Calculated properties

When Wadsley–Roth Nb9VO25 (gap: HSE06, wavelength: 589, thickness: 500) is calculated with DFT (r2SCAN), the calculated Kane energy EP of the lowest direct interband transition is 0.00 eV.

We ran DFT (r2SCAN) on C26H22O2N6S16 (P-1) (gap: HSE06, wavelength: 589, thickness: 500) and found that its calculated Kane energy EP of the lowest direct interband transition is 0.00 eV.

We ran r2SCAN+rVV10 on Ca2SnI3 (P3m1) (gap: HSE06, wavelength: 589, thickness: 500) and found that its calculated Kane energy EP of the lowest direct interband transition is 0.01 eV.

We ran DFT (r2SCAN) on Rb3PdO2 (P41212) (gap: HSE06, wavelength: 589, thickness: 500) and found that its calculated Kane energy EP of the lowest direct interband transition is 0.00 eV.

When thorium nitride iodide (P4/nmm) (gap: G0W0, wavelength: 589, thickness: 500) is calculated with DFT (r2SCAN), the calculated Kane energy EP of the lowest direct interband transition is 0.00 eV.

When Zn2TeSe (P-4m2) (gap: G0W0, wavelength: 480, thickness: 500) is calculated with DFT (r2SCAN), the calculated Kane energy EP of the lowest direct interband transition is 5.87 eV.

When ZnHfWO6 (Pbcn) (gap: HSE06, wavelength: 480, thickness: 500) is calculated with DFT (r2SCAN), the calculated Kane energy EP of the lowest direct interband transition is 0.05 eV.